formula, symmetry, functional, result
K2MgHF3, Immm, DFT-r2SCAN, electron mass (along b) 0.67 m_e; electron mass (along a) 0.73 m_e; electron mass (along c) 1.2 m_e
CaPbSr, "Pnma, No. 62", DFT-r2SCAN, electron mass (along b) 0.11 m_e; electron mass (along c) 0.64 m_e; electron mass (along a) 0.84 m_e